Relaxed structures from a DFT study of interstitial As in ScAl7N8 (Cm)

They can include metastable forms and reference structures, such as a clean host or a free molecule. Learned potentials proposed many of the starting structures, and made any amorphous part.

A periodic cell (Al28AsN32Sc4, charge -1), relaxed in r2SCAN with forces of up to 0.34 eV/Å left:
65
Lattice="-5.0116 6.3218 5.4805 5.0116 6.3218 -5.4805 -5.0257 6.3218 -5.484" pbc="T T T"
Al 0.045 10.981 -8.101
N -0.647 9.398 -7.381
Al -2.465 12.614 -7.409
Al -2.534 9.405 -7.326
N -0.56 12.614 -7.339
N -3.096 9.484 -5.553
N -2.883 12.614 -5.556
N -3.096 15.744 -5.554
Sc 0.08 9.214 -5.471
N 2.183 9.427 -5.462
Al -4.985 9.528 -5.501
Sc -4.955 12.614 -5.483
Al -4.986 15.7 -5.501
Al -0.924 6.292 -5.34
N 2.855 6.292 -4.85
Al -2.4 10.994 -4.702
Al -2.4 14.234 -4.702
N -0.523 11.046 -4.612
Al -2.783 7.969 -4.458
N -5.626 10.98 -4.526
N -5.626 14.249 -4.525
N -0.931 7.868 -4.35
Al 2.799 8.023 -4.384
N -5.316 8.086 -4.424
N -5.317 17.142 -4.423
N -3.06 10.951 -2.941
N -3.06 14.278 -2.941
Al -5.007 11.043 -2.765
Al 0.015 11.016 -2.822
Al -5.008 14.186 -2.765
Al -0.026 4.717 -2.739
N 1.908 4.657 -2.716
Al -0.026 7.868 -2.739
N 1.908 7.927 -2.716
N -3.116 4.688 -2.585
Al -4.966 7.926 -2.621
N -3.116 7.896 -2.584
Al -2.45 12.614 -2.287
N -0.604 12.614 -2.059
N -5.756 12.614 -1.956
N -0.604 6.292 -1.913
N -5.658 9.509 -1.901
Al -7.61 12.614 -1.944
Al -2.423 3.094 -1.835
N -0.533 3.106 -1.838
Al -2.493 6.292 -1.806
Al -7.545 9.501 -1.846
Al -2.423 9.491 -1.835
N -0.533 9.479 -1.838
As -3.725 12.614 -0.397
Al -4.988 6.293 -0.017
N -3.052 6.293 0.012
N -2.829 9.481 0.019
Sc -4.931 9.692 0.009
N -7.948 12.614 -0.018
Sc -0.164 12.614 0
Al -2.471 4.72 0.906
N -5.535 7.861 0.869
Al -2.471 7.866 0.906
Al -7.795 10.937 1.023
Al -2.213 10.884 1.097
N -5.943 11.038 1.13
N -3.121 4.707 2.696
Al -4.997 7.891 2.66
N -3.121 7.878 2.697

A periodic cell (Al28AsN32Sc4, charge -2, atomic moments summing to 0.6 μB), relaxed in r2SCAN with forces of up to 0.26 eV/Å left:
65
Lattice="-5.0116 6.3218 5.4805 5.0116 6.3218 -5.4805 -5.0257 6.3218 -5.484" pbc="T T T"
Al 0.044 10.981 -8.097
N -0.65 9.398 -7.388
Al -2.458 12.614 -7.407
Al -2.527 9.402 -7.327
N -0.558 12.614 -7.333
N -3.096 9.485 -5.556
N -2.871 12.614 -5.551
N -3.096 15.742 -5.557
Sc 0.09 9.175 -5.47
N 2.201 9.432 -5.467
Al -4.986 9.532 -5.505
Sc -4.948 12.614 -5.469
Al -4.986 15.697 -5.506
Al -0.947 6.292 -5.344
N 2.888 6.292 -4.845
Al -2.392 10.99 -4.703
Al -2.392 14.238 -4.703
N -0.518 11.038 -4.621
Al -2.811 7.963 -4.453
N -5.627 10.974 -4.528
N -5.627 14.255 -4.528
Al 2.803 8.02 -4.39
N -5.3 8.098 -4.418
N -5.3 17.13 -4.418
N -0.96 7.858 -4.33
N -3.059 10.942 -2.943
N -3.058 14.286 -2.943
Al 0.006 11.017 -2.826
Al -5.008 11.05 -2.761
Al -5.008 14.179 -2.761
Al -0.017 4.719 -2.749
N 1.921 4.658 -2.71
Al -0.016 7.866 -2.749
N 1.921 7.926 -2.71
N -3.119 4.692 -2.574
Al -4.968 7.926 -2.617
N -3.119 7.892 -2.573
Al -2.477 12.614 -2.271
N -0.633 12.615 -2.087
N -5.787 12.615 -1.98
N -0.59 6.293 -1.908
N -5.661 9.508 -1.908
Al -7.64 12.614 -1.938
Al -2.421 3.099 -1.835
N -0.53 3.107 -1.84
Al -2.482 6.292 -1.804
Al -7.539 9.504 -1.848
Al -2.42 9.486 -1.835
N -0.529 9.478 -1.84
As -3.735 12.613 -0.388
Al -4.985 6.293 -0.015
N -3.047 6.293 0.016
N -2.811 9.476 0.013
Sc -4.921 9.731 0.01
N -7.94 12.614 -0.017
Sc -0.151 12.614 -0.008
Al -2.467 4.717 0.907
N -5.529 7.868 0.86
Al -2.467 7.869 0.908
Al -7.822 10.943 1.026
Al -2.208 10.887 1.091
N -5.972 11.048 1.15
N -3.131 4.702 2.693
Al -5.006 7.89 2.655
N -3.131 7.884 2.693

A periodic cell (Al56AsN64Sc8, charge -1), relaxed in r2SCAN:
129
Lattice="-10.0372 -6.3218 -0.0035 10.0372 -6.3218 0.0035 0.0141 -6.3218 10.9645" pbc="T T T"
Sc 0.006 -12.643 0.011
N -2.943 -9.487 0.002
Al 0.029 -9.478 0.025
Al 5.063 -6.322 0.012
N 7.01 -6.322 0.03
N -2.943 -3.156 0.002
Al 0.029 -3.165 0.025
Al 2.569 -7.926 0.825
Al 2.569 -4.717 0.825
Al 2.539 -11.083 0.912
Al -2.448 -11.049 0.946
Al -7.498 -7.883 0.908
Al -2.464 -7.917 0.924
Al 7.589 -7.916 0.949
N -5.619 -7.804 0.949
N -5.619 -4.839 0.949
Al -2.464 -4.727 0.923
N -0.569 -10.963 0.996
N -0.592 -7.993 0.964
N 4.451 -7.81 0.959
N 4.451 -4.833 0.959
N -0.592 -4.65 0.964
N -0.569 -1.68 0.995
N 1.958 -7.98 2.568
N 1.958 -4.664 2.567
Al -4.948 -11.074 2.722
N -3.05 -11.07 2.748
N 1.949 -11.05 2.737
N -8.088 -7.915 2.733
Al -5.022 -7.899 2.703
N -3.131 -7.918 2.711
Al 0.035 -7.898 2.731
Al 5.089 -7.892 2.725
Al -5.023 -4.746 2.703
N -3.132 -4.727 2.711
Al 0.035 -4.746 2.73
Al 0.038 -11.033 2.764
Al -9.999 -7.932 2.76
N 6.987 -7.896 2.751
Al 2.613 -6.322 3.204
N -5.636 -6.322 3.515
Al -2.543 -6.322 3.519
N -0.709 -6.322 3.515
N 4.444 -6.322 3.493
N -0.516 -12.644 3.647
Al 2.509 -12.644 3.619
Al -7.448 -9.505 3.616
N -5.539 -9.487 3.62
Al -2.484 -9.472 3.628
N -0.598 -9.457 3.561
Al 2.589 -9.46 3.62
N 4.498 -9.479 3.623
Al 7.553 -9.494 3.632
N -0.598 -3.187 3.56
Al -2.441 -12.644 3.673
As 1.363 -6.318 5.071
N -3.049 -9.482 5.447
N 6.988 -9.485 5.45
Sc -4.963 -6.322 5.433
N -2.961 -12.644 5.479
Al 0.031 -12.644 5.492
N 1.999 -12.644 5.468
N -7.864 -9.465 5.476
N 2.172 -9.5 5.48
Al 5.08 -9.526 5.46
Al -4.957 -9.44 5.457
Sc 0.079 -9.312 5.494
N -2.845 -6.322 5.469
Sc 4.872 -6.322 5.54
Sc 0.08 -3.333 5.494
Al -0.81 -6.322 5.605
N 2.849 -6.323 6.187
Al -2.457 -14.214 6.387
N -0.546 -14.189 6.407
Al 2.579 -14.208 6.393
Al -2.458 -11.075 6.387
N -0.546 -11.099 6.406
Al 2.578 -11.08 6.393
N 4.482 -11.024 6.455
Al 7.415 -10.968 6.511
N -5.4 -10.824 6.519
N 4.637 -8.142 6.522
Al -2.622 -7.998 6.508
N -5.555 -7.941 6.451
Al -7.273 -10.9 6.574
Al 2.765 -8.066 6.578
N -0.822 -7.887 6.622
N -0.823 -4.757 6.621
Al -4.899 -14.271 8.249
N -3.007 -14.248 8.247
Al 0.035 -14.221 8.183
N 1.958 -14.208 8.204
Al 5.005 -14.236 8.25
Al 0.035 -11.068 8.183
N 1.957 -11.08 8.203
Al 5.005 -11.051 8.249
Al -4.899 -11.017 8.25
N -3.007 -11.04 8.247
Al 0.01 -17.396 8.257
N -8.128 -11.016 8.268
N 6.885 -11.041 8.313
N -3.152 -7.925 8.309
Al 0.01 -7.891 8.258
N 1.909 -7.95 8.272
Al -7.449 -12.644 9.046
N -0.584 -12.644 8.989
N -5.658 -9.481 9.039
N 4.379 -9.485 9.042
Al 2.498 -15.791 9.127
N -5.51 -12.644 9.101
Al -2.46 -12.644 9.106
Al 2.567 -12.644 9.103
N 4.471 -12.644 9.148
Al 7.517 -12.644 9.14
Al 2.498 -9.498 9.127
N -0.634 -6.322 9.059
Al -2.41 -15.806 9.155
N -0.511 -15.791 9.16
Al -2.41 -9.482 9.155
N -0.511 -9.497 9.16
Sc -4.991 -15.801 10.949
N 1.985 -15.822 10.941
N -7.95 -12.644 10.911
Sc 0.006 -12.644 10.939
N 2.081 -12.644 10.915
Sc -4.991 -9.486 10.95
N 1.985 -9.465 10.94
Al -4.985 -12.644 10.954
N -3.02 -12.644 10.958

A periodic cell (Al28AsN32Sc4, charge -1), relaxed in r2SCAN with forces of up to 0.34 eV/Å left:
65
Lattice="-5.0116 6.3218 5.4805 5.0116 6.3218 -5.4805 -5.0257 6.3218 -5.484" pbc="T T T"
Al -0.028 11.042 -8.115
N -0.589 9.426 -7.358
Al -2.463 9.433 -7.261
Al -2.413 12.662 -7.3
N -0.53 12.68 -7.297
As 2.004 6.701 -5.655
Sc 4.83 6.374 -5.51
Sc 0.151 9.294 -5.467
N -3.037 9.478 -5.471
Al -4.939 9.561 -5.477
N 2.23 9.634 -5.474
Sc -4.929 12.666 -5.495
N -2.864 12.658 -5.469
N -3.21 15.783 -5.521
Al -2.395 11.026 -4.627
N -0.513 11.077 -4.579
Al -2.403 14.319 -4.647
Al -2.604 7.916 -4.492
N -5.546 11.037 -4.484
N -5.574 14.269 -4.458
N -0.752 7.777 -4.434
N -5.414 8.11 -4.41
N -5.554 17.291 -4.45
Al 2.792 8.294 -4.299
N -3.005 14.327 -2.87
Al 0.075 4.795 -2.846
N -3.039 11.027 -2.821
Al 0.095 11.041 -2.813
N -3.065 7.922 -2.656
Al 0.026 7.876 -2.749
N 1.96 7.956 -2.657
Al -4.972 11.086 -2.713
Al -4.941 14.198 -2.7
N 2.035 4.707 -2.585
N -3.192 4.757 -2.608
Al -4.927 7.955 -2.631
Al -2.317 12.666 -2.283
N -0.475 12.651 -2.094
Al -2.364 3.219 -1.857
N -0.583 6.313 -1.938
N -5.633 9.528 -1.878
N -0.507 9.498 -1.873
Al -7.544 12.653 -1.859
N -0.459 3.172 -1.824
Al -2.482 6.32 -1.824
Al -7.529 9.546 -1.765
Al -2.389 9.492 -1.844
N -5.65 12.626 -1.819
Al -4.957 6.329 0.015
N -3.012 6.35 0.019
N -2.756 9.39 -0.016
Al -0.077 9.445 0.007
Sc -4.881 9.673 0.034
N -8.022 12.64 -0.001
Al -5.637 12.452 0.161
N -4.014 11.693 0.556
Al -2.396 4.839 0.936
N -5.528 7.876 0.906
Al -2.409 7.87 0.948
Al -7.849 10.991 1.011
Al -2.434 10.88 1.078
N -6.084 10.881 1.166
N -3.039 4.747 2.725
N -3.043 7.914 2.737
Al -4.923 7.953 2.673

A periodic cell (Al28AsN32Sc4, charge -1), relaxed in HSE06 with forces of up to 0.12 eV/Å left:
65
Lattice="-5.0116 6.3218 5.4805 5.0116 6.3218 -5.4805 -5.0257 6.3218 -5.484" pbc="T T T"
Al 0.042 10.977 -8.101
N -0.643 9.394 -7.373
Al -2.466 12.614 -7.414
Al -2.533 9.403 -7.329
N -0.561 12.614 -7.338
N -3.097 9.48 -5.556
N -2.889 12.614 -5.559
N -3.096 15.749 -5.556
Sc 0.08 9.217 -5.47
N 2.173 9.426 -5.459
Al -4.988 9.529 -5.497
Sc -4.955 12.614 -5.483
Al -4.988 15.699 -5.497
Al -0.924 6.292 -5.336
N 2.855 6.292 -4.855
Al -2.398 10.993 -4.709
Al -2.398 14.236 -4.709
N -0.52 11.041 -4.616
Al -2.779 7.97 -4.455
N -5.62 10.987 -4.523
N -5.62 14.241 -4.524
N -0.928 7.873 -4.354
Al 2.799 8.023 -4.38
N -5.318 8.081 -4.425
N -5.318 17.148 -4.425
N -3.057 10.95 -2.95
N -3.057 14.278 -2.95
Al -5.005 11.046 -2.759
Al 0.012 11.016 -2.823
Al -5.005 14.182 -2.759
Al -0.029 4.717 -2.739
N 1.906 4.655 -2.714
Al -0.029 7.868 -2.739
N 1.906 7.93 -2.713
N -3.116 4.686 -2.583
Al -4.97 7.929 -2.62
N -3.117 7.898 -2.583
Al -2.442 12.614 -2.303
N -5.758 12.614 -1.95
N -0.598 12.614 -2.049
N -0.601 6.292 -1.907
N -5.655 9.513 -1.893
Al -7.613 12.614 -1.943
Al -2.425 3.089 -1.833
N -0.535 3.106 -1.835
Al -2.492 6.293 -1.808
Al -7.544 9.504 -1.849
Al -2.425 9.496 -1.834
N -0.535 9.479 -1.835
As -3.713 12.614 -0.41
Al -4.988 6.292 -0.017
N -3.051 6.292 0.011
N -2.839 9.48 0.021
Sc -4.932 9.69 0.01
N -7.957 12.614 -0.013
Sc -0.171 12.614 0.007
Al -2.468 4.719 0.906
N -5.531 7.865 0.864
Al -2.467 7.865 0.906
Al -7.791 10.936 1.026
Al -2.213 10.883 1.1
N -5.939 11.034 1.126
N -3.123 4.708 2.694
Al -4.999 7.891 2.658
N -3.123 7.877 2.694

A periodic cell (Al28AsN32Sc4, charge -1), relaxed in DD-RSH-CAM with forces of up to 0.21 eV/Å left:
65
Lattice="-5.0116 6.3218 5.4805 5.0116 6.3218 -5.4805 -5.0257 6.3218 -5.484" pbc="T T T"
Al 0.043 10.976 -8.106
N -0.644 9.396 -7.376
Al -2.462 12.614 -7.41
Al -2.534 9.403 -7.328
N -0.558 12.614 -7.338
N -3.097 9.479 -5.555
N -2.891 12.614 -5.559
N -3.096 15.75 -5.555
Sc 0.078 9.224 -5.471
N 2.172 9.426 -5.457
Al -4.987 9.526 -5.493
Sc -4.958 12.614 -5.485
Al -4.987 15.703 -5.493
Al -0.921 6.292 -5.334
N 2.852 6.292 -4.848
Al -2.401 10.993 -4.709
Al -2.401 14.236 -4.709
N -0.524 11.045 -4.613
Al -2.768 7.972 -4.454
N -5.62 10.985 -4.526
N -5.62 14.244 -4.526
N -0.923 7.871 -4.356
Al 2.795 8.02 -4.378
N -5.326 8.08 -4.427
N -5.325 17.148 -4.427
N -3.057 10.951 -2.952
N -3.057 14.278 -2.952
Al -5.008 11.043 -2.762
Al 0.013 11.018 -2.822
Al -5.008 14.185 -2.762
Al -0.032 4.718 -2.738
N 1.907 4.655 -2.711
Al -0.032 7.867 -2.738
N 1.906 7.93 -2.71
N -3.118 4.685 -2.586
Al -4.969 7.93 -2.626
N -3.118 7.9 -2.586
Al -2.441 12.614 -2.314
N -5.758 12.614 -1.955
N -0.6 12.614 -2.049
N -0.606 6.292 -1.908
N -5.656 9.511 -1.895
Al -7.607 12.614 -1.946
Al -2.423 3.089 -1.833
N -0.535 3.106 -1.834
Al -2.497 6.293 -1.809
Al -7.546 9.504 -1.848
Al -2.423 9.495 -1.833
N -0.535 9.479 -1.834
As -3.701 12.614 -0.407
Al -4.988 6.292 -0.015
N -3.049 6.292 0.012
N -2.84 9.48 0.024
Sc -4.933 9.683 0.01
N -7.951 12.614 -0.012
Sc -0.173 12.614 0.01
Al -2.464 4.718 0.907
N -5.536 7.862 0.867
Al -2.464 7.866 0.907
Al -7.779 10.934 1.026
Al -2.216 10.886 1.102
N -5.935 11.036 1.125
N -3.123 4.708 2.695
Al -4.999 7.888 2.659
N -3.123 7.877 2.695
